Calculated properties

* cleavage of the Si–Si bond in the Si cluster model Si(OH)<sub>3</sub>-SiH<sub>3</sub> by aqueous F⁻, 1 further explicit water, etchant at 1 mol/L, associative path: ωB97M-V/SMD//B3LYP-D4 (remark: this method missed its lab check; the change with temperature is unreliable; with so few waters the separated reactants lie too high, so the etchant seems too reactive) Gibbs energy barrier at 80 °C (largest rise from the reactants or any minimum reached first) 16.4 kJ/mol, log10 of the Eyring rate per bond in s⁻¹ (80 °C, 1 mol/L of etchant) 10.4
* H<sub>3</sub>PO<sub>4</sub>-assisted Si-N hydrolysis step in aqueous etching of SiCN (modeled by the Si(OH)<sub>3</sub>-NHCH<sub>3</sub> cluster), 3 further explicit waters, etchant at 1 mol/L, associative path: ωB97M-V/SMD//B3LYP-D4 (remark: this method missed its lab check; the change with temperature is unreliable; ωB97M-V's Si-N barriers are far below those from measured etch rates) Gibbs energy barrier at 80 °C (largest rise from the reactants or any minimum reached first, even off the path) 39.2 kJ/mol, log10 of the Eyring rate per bond in s⁻¹ (80 °C, 1 mol/L of etchant) 7.1, Gibbs energy barrier at 160 °C (largest rise from the reactants or any minimum reached first, even off the path) 39.8 kJ/mol, log10 of the Eyring rate per bond in s⁻¹ (160 °C, 1 mol/L of etchant) 8.2
* aqueous oxidation of the Si-Sb bond of SiH2(OH)-SbH2 (a cluster model of antimony-doped silicon) by HO2⁻, 3 further explicit waters, etchant at 1 mol/L, multistep oxidation: ωB97M-V/SMD//B3LYP-D4 (remark: this method missed its lab check; the change with temperature is unreliable) Gibbs energy barrier at 80 °C (largest rise from the reactants or any minimum reached first) 33.3 kJ/mol, log10 of the Eyring rate per bond in s⁻¹ (80 °C, 1 mol/L of etchant) 7.9
* the aqueous cleavage of the Ge-O bond of GeH2(SiH3)-OH (a cluster model of SiGe) by HF, 3 further explicit waters, etchant at 1 mol/L, associative path: ωB97M-V/SMD//B3LYP-D4 (remark: this method missed its lab check; the change with temperature is unreliable) Gibbs energy barrier at 80 °C (largest rise from the reactants or any minimum reached first) 74.0 kJ/mol, log10 of the Eyring rate per bond in s⁻¹ (80 °C, 1 mol/L of etchant) 1.9
* attack of OH⁻ on Si(OH)<sub>3</sub>-CH<sub>2</sub>SiH<sub>3</sub> (a cluster representing SiC or SiCO) with Si–C cleavage in water, 6 further explicit waters, etchant at 1 mol/L, associative path: ωB97M-V/SMD//B3LYP-D4 (remark: this method missed its lab check; the change with temperature is unreliable; B3LYP-D4 and ωB97M-V disagree, so the saddle may be misplaced) Gibbs energy barrier at 80 °C (largest rise from the reactants or any minimum reached first) 111.5 kJ/mol, log10 of the Eyring rate per bond in s⁻¹ (80 °C, 1 mol/L of etchant) -3.6
* aqueous V-O scission with H<sub>2</sub>O<sub>2</sub> as the etching species (no O-O cleavage, VO(OH)<sub>2</sub>-OVO(OH)<sub>2</sub> cluster for V<sub>2</sub>O<sub>5</sub>), 3 further explicit waters, etchant at 1 mol/L, a path on which the metal first binds the new group: ωB97M-V/SMD//B3LYP-D4 (remark: this method missed its lab check; the change with temperature is unreliable; the metal has fewer neighbors than in many solids, so may react far more easily than its film; the metal may hold too few waters; ωB97M-V's barriers on metals are below measured ones; forms with a further bridge, which can be much lower, were left out) Gibbs energy barrier at 80 °C (largest rise from the reactants or any minimum reached first) 60.2 kJ/mol, log10 of the Eyring rate per bond in s⁻¹ (80 °C, 1 mol/L of etchant) 4.0
* aqueous SiF<sub>3</sub>-OSi(OH)F<sub>2</sub> + H<sub>3</sub>PO<sub>4</sub> reaction (Si–O cleavage, SiO<sub>2</sub> cluster model), 3 further explicit waters, etchant at 1 mol/L, associative path: ωB97M-V/SMD//B3LYP-D4 (remark: this method missed its lab check; the change with temperature is unreliable) Gibbs energy barrier at 80 °C (largest rise from the reactants or any minimum reached first) 48.8 kJ/mol, log10 of the Eyring rate per bond in s⁻¹ (80 °C, 1 mol/L of etchant) 5.6, Gibbs energy barrier at 160 °C (largest rise from the reactants or any minimum reached first) 67.9 kJ/mol, log10 of the Eyring rate per bond in s⁻¹ (160 °C, 1 mol/L of etchant) 4.8
* Si-O bond breaking by F⁻(aq) in SiO<sub>2</sub> modeled as a Si(OH)F<sub>2</sub>-OSiH<sub>3</sub> cluster, no further explicit waters, etchant at 1 mol/L, associative path: ωB97M-V/SMD//B3LYP-D4 (remark: this method missed its lab check; the change with temperature is unreliable; with so few waters the separated reactants lie too high, so the etchant seems too reactive) Gibbs energy barrier at 80 °C (largest rise from the reactants or any minimum reached first) 93.3 kJ/mol, log10 of the Eyring rate per bond in s⁻¹ (80 °C, 1 mol/L of etchant) -0.9
* the aqueous cleavage of the Ga-O bond of Ga(OH)2(H2O)-OGa(OH)2(H2O) (a cluster model of Ga2O3) by two HF, 3 further explicit waters, etchant at 1 mol/L, its parts already together, a path on which the metal first binds the new group: ωB97M-V/SMD//B3LYP-D4 (remark: this method missed its lab check; the change with temperature is unreliable; the metal has fewer neighbors than in many solids, so may react far more easily than its film; the metal may hold too few waters; ωB97M-V's barriers on metals are below measured ones; forms with a further bridge, which can be much lower, were left out) Gibbs energy barrier at 80 °C (largest rise from the reactants or any minimum reached first) 49.9 kJ/mol, log10 of the Eyring rate per bond in s⁻¹ (80 °C, 1 mol/L of preassociated etchant) 5.5
* the aqueous cleavage of the Si-O bond of Si(OH)3-OTi(OH)3 (a cluster model of a silicate of Ti) by HF2⁻, 3 further explicit waters, etchant at 1 mol/L, associative path: ωB97M-V/SMD//B3LYP-D4 (remark: this method missed its lab check; the change with temperature is unreliable; the metal has fewer neighbors than in many solids, so may react far more easily than its film; the metal may hold too few waters; forms with a further bridge, which can be much lower, were left out) Gibbs energy barrier at 80 °C (largest rise from the reactants or any minimum reached first) 57.5 kJ/mol, log10 of the Eyring rate per bond in s⁻¹ (80 °C, 1 mol/L of etchant) 4.4
* cleavage of the Ga–N bond by aqueous OH⁻ in the GaCl<sub>2</sub>(H<sub>2</sub>O)-NH<sub>2</sub> cluster model of GaN, 3 further explicit waters, etchant at 1 mol/L, hydrolysis: ωB97M-V/SMD//B3LYP-D4 (remark: this method missed its lab check; the change with temperature is unreliable; the metal has fewer neighbors than in many solids, so may react far more easily than its film; the metal may hold too few waters; ωB97M-V's barriers on metals are below measured ones) Gibbs energy barrier at 80 °C (largest rise from the reactants or any minimum reached first) 26.0 kJ/mol, log10 of the Eyring rate per bond in s⁻¹ (80 °C, 1 mol/L of etchant) 9.0
* Si–N bond-breaking reaction of water, assisted by H<sub>3</sub>PO<sub>4</sub>, with the SiF-NH corner unit of a silicon nitride model cage (Si<sub>4</sub>(NH)<sub>6</sub>, remaining corners bearing H) in aqueous medium, 3 further explicit waters, etchant at 1 mol/L, associative path: ωB97M-V/SMD//B3LYP-D4 (remark: this method missed its lab check; the change with temperature is unreliable; ωB97M-V's Si-N barriers are far below those from measured etch rates) Gibbs energy barrier at 80 °C (largest rise from the reactants or any minimum reached first) 32.9 kJ/mol, log10 of the Eyring rate per bond in s⁻¹ (80 °C, 1 mol/L of etchant) 8.0, Gibbs energy barrier at 160 °C (largest rise from the reactants or any minimum reached first) 47.3 kJ/mol, log10 of the Eyring rate per bond in s⁻¹ (160 °C, 1 mol/L of etchant) 7.2
* aqueous cleavage of the Hf-O bond of Hf(OH)3-OAl(OH)2(H2O) (a cluster model of doped or mixed HfO2) by HCl, 3 further explicit waters, etchant at 1 mol/L, its parts already together, a path on which the metal first binds the new group: ωB97M-V/SMD//B3LYP-D4 (remark: this method missed its lab check; the change with temperature is unreliable; the metal has fewer neighbors than in many solids, so may react far more easily than its film; the metal may hold too few waters; ωB97M-V's barriers on metals are below measured ones; forms with a further bridge, which can be much lower, were left out) Gibbs energy barrier at 80 °C (largest rise from the reactants or any minimum reached first) 58.7 kJ/mol, log10 of the Eyring rate per bond in s⁻¹ (80 °C, 1 mol/L of preassociated etchant) 4.2
* Si–O bond cleavage in SiH(OSiH<sub>3</sub>)<sub>2</sub>–OSiH<sub>3</sub> (hydrogen silsesquioxane cluster model) by F⁻ in aqueous solution, 3 further explicit waters, etchant at 1 mol/L, associative path: ωB97M-V/SMD//B3LYP-D4 (remark: this method missed its lab check; the change with temperature is unreliable) Gibbs energy barrier at 80 °C (largest rise from the reactants or any minimum reached first) 79.5 kJ/mol, log10 of the Eyring rate per bond in s⁻¹ (80 °C, 1 mol/L of etchant) 1.1
* neutral Sn–O bond hydrolysis in Sn(OH)<sub>3</sub>–OSn(OH)<sub>3</sub> (SnO<sub>2</sub> cluster model) in water, 3 further explicit waters, in pure water, hydrolysis: ωB97M-V/SMD//B3LYP-D4 (remark: this method missed its lab check; the change with temperature is unreliable; the metal has fewer neighbors than in many solids, so may react far more easily than its film; the metal may hold too few waters; ωB97M-V's barriers on metals are below measured ones; forms with a further bridge, which can be much lower, were left out) Gibbs energy barrier at 80 °C (largest rise from the reactants or any minimum reached first) 46.2 kJ/mol, log10 of the Eyring rate per bond in s⁻¹ (80 °C, in pure water) 6.0, Gibbs energy barrier at 160 °C (largest rise from the reactants or any minimum reached first) 47.7 kJ/mol, log10 of the Eyring rate per bond in s⁻¹ (160 °C, in pure water) 7.2
* Ge-Si bond breaking by F⁻(aq) in SiGe modeled as a Ge(OH)<sub>3</sub>-SiH<sub>3</sub> cluster, 3 further explicit waters, etchant at 1 mol/L, associative path: ωB97M-V/SMD//B3LYP-D4 (remark: this method missed its lab check; the change with temperature is unreliable; ωB97M-V's barriers for Ge and SiGe are far above those from measured etch rates) Gibbs energy barrier at 80 °C (largest rise from the reactants or any minimum reached first) 152.5 kJ/mol, log10 of the Eyring rate per bond in s⁻¹ (80 °C, 1 mol/L of etchant) -9.7
* Ge–H bond scission by HF<sub>2</sub>⁻(aq) in the SiGe model cluster GeH(SiH<sub>3</sub>)<sub>2</sub>–H, 3 further explicit waters, etchant at 1 mol/L, direct path with no adduct: ωB97M-V/SMD//B3LYP-D4 (remark: this method missed its lab check; the change with temperature is unreliable; ωB97M-V's barriers for Ge and SiGe are far above those from measured etch rates) Gibbs energy barrier at 80 °C (largest rise from the reactants or any minimum reached first) 143.7 kJ/mol, log10 of the Eyring rate per bond in s⁻¹ (80 °C, 1 mol/L of etchant) -8.4
* breaking of the Si–C bond in Si(OH)<sub>3</sub>-C(SiH<sub>3</sub>)<sub>3</sub> (model cluster for SiC or SiCO) by aqueous HF, 3 further explicit waters, etchant at 1 mol/L, associative path: ωB97M-V/SMD//B3LYP-D4 (remark: this method missed its lab check; the change with temperature is unreliable; rough, as its top isn't a saddle) Gibbs energy barrier at 80 °C (largest rise from the reactants or any minimum reached first) 118.8 kJ/mol, log10 of the Eyring rate per bond in s⁻¹ (80 °C, 1 mol/L of etchant) -4.7
* oxidation of the Ge–H bond in the Ge cluster model GeH(GeH<sub>3</sub>)<sub>2</sub>-H by H<sub>2</sub>O<sub>2</sub> in aqueous solution, 2 further explicit waters, etchant at 1 mol/L, one-step oxidation: ωB97M-V/SMD//B3LYP-D4 (remark: this method missed its lab check; the change with temperature is unreliable; B3LYP-D4 and ωB97M-V disagree, so the saddle may be misplaced; probably too high, as this functional overestimates saddles with a long O-O bond; ωB97M-V's barriers for Ge and SiGe are far above those from measured etch rates) Gibbs energy barrier at 80 °C (largest rise from the reactants or any minimum reached first) 168.1 kJ/mol, log10 of the Eyring rate per bond in s⁻¹ (80 °C, 1 mol/L of etchant) -12.0
* the aqueous cleavage of the Si-O bond of Si(CH=CH2)(OH)2-OSiH3 (a cluster model of a low-k film or a silane's monolayer) by HF, 3 further explicit waters, etchant at 1 mol/L, associative path: ωB97M-V/SMD//B3LYP-D4 (remark: this method missed its lab check; the change with temperature is unreliable) Gibbs energy barrier at 80 °C (largest rise from the reactants or any minimum reached first) 64.4 kJ/mol, log10 of the Eyring rate per bond in s⁻¹ (80 °C, 1 mol/L of etchant) 3.3
* Si–Si bond rupture in aqueous medium with HF<sub>2</sub>⁻ as the etching species (silicon represented by the cluster SiH(OH)<sub>2</sub>–SiH<sub>3</sub>), 3 further explicit waters, etchant at 1 mol/L, associative path: ωB97M-V/SMD//B3LYP-D4 (remark: this method missed its lab check; the change with temperature is unreliable) Gibbs energy barrier at 80 °C (largest rise from the reactants or any minimum reached first) 61.1 kJ/mol, log10 of the Eyring rate per bond in s⁻¹ (80 °C, 1 mol/L of etchant) 3.8
* aqueous SiF<sub>2</sub>O(SiH<sub>2</sub>O)<sub>2</sub> + H<sub>3</sub>PO<sub>4</sub> ring-opening reaction (Si–O scission at SiF<sub>2</sub>-O, cluster model of strained SiO<sub>2</sub>), 3 further explicit waters, etchant at 1 mol/L, associative path: ωB97M-V/SMD//B3LYP-D4 (remark: this method missed its lab check; the change with temperature is unreliable) Gibbs energy barrier at 80 °C (largest rise from the reactants or any minimum reached first) 59.1 kJ/mol, log10 of the Eyring rate per bond in s⁻¹ (80 °C, 1 mol/L of etchant) 4.1, Gibbs energy barrier at 160 °C (largest rise from the reactants or any minimum reached first) 75.7 kJ/mol, log10 of the Eyring rate per bond in s⁻¹ (160 °C, 1 mol/L of etchant) 3.8
* H<sub>3</sub>PO<sub>4</sub>-assisted Si-N hydrolysis step in aqueous etching of SiCN (modeled by the Si(NH<sub>2</sub>)<sub>3</sub>-NHSi(CH<sub>3</sub>)<sub>3</sub> cluster), 3 further explicit waters, etchant at 1 mol/L, associative path: ωB97M-V/SMD//B3LYP-D4 (remark: this method missed its lab check; the change with temperature is unreliable; the vibrations don't confirm a saddle; probably overstates the barrier, as another protonated group would leave first; ωB97M-V's Si-N barriers are far below those from measured etch rates) Gibbs energy barrier at 80 °C (largest rise from the reactants or any minimum reached first, even off the path) 85.6 kJ/mol, log10 of the Eyring rate per bond in s⁻¹ (80 °C, 1 mol/L of etchant) 0.2, Gibbs energy barrier at 160 °C (largest rise from the reactants or any minimum reached first, even off the path) 85.3 kJ/mol, log10 of the Eyring rate per bond in s⁻¹ (160 °C, 1 mol/L of etchant) 2.7
* aqueous hydrolysis of the silicon model compound SiH<sub>2</sub>(OH)-SiH(SiH<sub>3</sub>)<sub>2</sub> at the Si-Si bond, 3 further explicit waters, in pure water, direct path with no adduct: ωB97M-V/SMD//B3LYP-D4 (remark: this method missed its lab check; the change with temperature is unreliable) Gibbs energy barrier at 80 °C (largest rise from the reactants or any minimum reached first) 90.4 kJ/mol, log10 of the Eyring rate per bond in s⁻¹ (80 °C, in pure water) -0.5, Gibbs energy barrier at 160 °C (largest rise from the reactants or any minimum reached first) 104.2 kJ/mol, log10 of the Eyring rate per bond in s⁻¹ (160 °C, in pure water) 0.4